Calculated properties

CH2OH adsorbed on Ir(111) precovered with 1.9 acac per nm², 1.61 nm² cell, acac: acetylacetonate / RPBE//rev-vdW-DF2 (remark: the same calculation in rev-vdW-DF2 missed its lab check on clean surfaces) / formation energy E_f with respect to gaseous CH4, H2O and H2 1.64 eV
Ru(acac)2 adsorbed on Al-terminated RuAl(100) precovered with 13.6 O per nm², 1.61 nm² cell, acac: acetylacetonate / r2SCAN+rVV10//rev-vdW-DF2 (remark: the same calculation in rev-vdW-DF2 missed its lab check on clean surfaces; the surface itself rearranges; the layer rearranges into a lower form than its reference; an adsorbed state may be short-lived; the layer has a lower arrangement that the search missed; the search may have missed a lower arrangement of the layer; may include a further rebuilding of the surface) / ΔE_form (ref. Ru(s), CH4(g), H2O(g), H2(g)) 11.28 eV
Si_In near the a-HfO2/a-In3GaZn2O8 interface, 0.4 Å into the amorphous In3GaZn2O8 from interface 2, at a site bonded to 6 O, Fermi level at the VBM of amorphous In3GaZn2O8, against Si and tetragonal In / r2SCAN (remark: one site in one model; includes a wider rearrangement of the stack; not converged with the cell's size; not checked against measurements) / defect formation energy in charge state +1 -4.09 eV
CH3O adsorbed on Rh(111) with an F precoverage of 11.9 nm⁻², in-plane cell area 1.01 nm² / rev-vdW-DF2 (remark: this method missed its lab check on clean surfaces) / formation energy E_f with respect to gaseous CH4, H2O and H2 0.97 eV / coverage-induced change in adsorption energy from the clean surface (positive if weaker) 0.13 eV